DFT results

| compound | space group | functional | density of states within about 0.2 eV of the Fermi level [states/eV per atom] | spin polarisation near the Fermi level [%] | largest spin moment on one atom [μB] |
|---|---|---|---|---|---|
| VZrS2Se2 | Pm | DFT (LDA) | 0.538 | 65.66 | 1.208 |